Calculated properties

| crystal | space group | system | method | remark | result |
|---|---|---|---|---|---|
| (100) K3F2Br surface | No. 71 | 12.8 Å film | HSE | - | calculated electronic band gap 4.76 eV |
| (010) MnFe2Co3 surface | No. 65 | 6.0 Å film | r²SCAN | - | E_vac − EF 4.82 eV |
| (110) VWPd4 surface | No. 123 | 5.8 Å film | GGA-PBEsol | - | surface formation energy 2.39 J m⁻² |
| MgMoN2 | No. 194 | substitutional Cu on the Mo site (Cu_Mo), 1 in 8 | GGA-PBEsol | doubtful: the cell isn't fully relaxed | total magnetic moment per cell 2.125 Bohr magnetons; maximum local spin moment 0.399 Bohr magnetons |
| Ba4BiI5 | No. 71 | neutral I vacancy defect (Vac_I) (6-fold site), 30-atom cell | HSE | - | calculated largest eigenvalue gap in the neighborhood of the Fermi level 1.106 eV; calculated HOMO-LUMO gap 0.644 eV; total magnetic moment per cell 1 Bohr magnetons; maximum local spin moment 0.076 Bohr magnetons |
| Hf3ZrCo4 | No. 166 | neutral Hf vacancy defect (Vac_Hf) (site 2 of 2), 32-atom cell | r²SCAN | - | DOS near EF (about ±0.4 eV) 0.423 states/eV per atom; spin polarisation near the Fermi level 58.37 %; total magnetic moment per cell 13 Bohr magnetons; maximum local spin moment 1.419 Bohr magnetons |
| PdAu4In | C2/m | - | r²SCAN | - | formation energy -0.19 eV per atom |
| (0001) Sc2Te3 surface | No. 167 | 9.9 Å film | HSE | doubtful: it includes the strain energy of another functional's geometry | surface formation energy 0.01 J m⁻² |